Computed values

formula, space group, functional, "near-Fermi-level density of states (DOS, window half-width ≈ 0.4 eV) [states/eV per atom]"
tantalum niobium tungsten selenide (Ta2NbWSe8), "Pmm2, no. 25", r²SCAN-L, 0.561
Ni-Bi-In compound Ni5Bi3In4, "P3m1, no. 156", r2SCAN meta-GGA, 0.624